Task: estimate the PBEsol on HSE06 geometries result for N on O's site next to Zn on In's site in bixbyite In2O3 (Ia-3) (charge +1, spin 1/2, on the In site with 6 O at a mean 2.19 Å, about C1 symmetry, nucleus: In with 5 O at 2.16 to 2.20 Å and 1 N at 2.27 Å, 2.27 Å from the atom with the most spin).
Answer: quadrupole coupling eQVzz/h of ¹¹⁵In 123 MHz and net spin on the atom (in its Voronoi cell) 0.000 electrons